Crystal & Symmetry & Case & Functional & Remark & Result \\
\hline
monoclinic ZrO2 & P21/c & N on O's site next to Y on Zr's site, charge +3, spin 1/2, on the O site with 3 Zr at a mean 2.09 Å, about C1 symmetry, nucleus: O with 1 N at 1.36 Å and 3 Zr at 2.26 to 2.41 Å, 1.36 Å from the atom with the most spin & r²SCAN on HSE06 geometries & in a test radical the isotropic part was over 25% off the all-electron value & ¹⁷O hyperfine coupling (A$_{xx}$ + A$_{yy}$ + A$_{zz}$)/3 -21.1 MHz; A$_{dip}$(¹⁷O) (A∥ = A$_{iso}$ + 2A_dip) -22.3 MHz \\
bixbyite In$_2$O$_3$ & - & oxygen–titanium complex ($\mathrm{O_{i}}$–$\mathrm{Ti_{In}}$), charge +2, spin 1/2, on the In site with 6 O at a mean 2.19 Å, about C1 symmetry, nucleus: O with 1 O at 1.31 Å, 1 Ti at 2.13 Å and 1 In at 2.27 Å, part of the defect and with the most spin & HSE & - & ¹⁷O hyperfine coupling (A$_{xx}$ + A$_{yy}$ + A$_{zz}$)/3 -46.9 MHz; A$_{dip}$(¹⁷O) (A∥ = A$_{iso}$ + 2A_dip) -94.0 MHz; ∫(ρ↑ − ρ↓) dV over the atom's Voronoi cell 0.531 electrons; s-projected spin magnetization within the atom's PAW sphere 0.009 electrons; p-orbital spin population in the atom's PAW sphere 0.450 electrons \\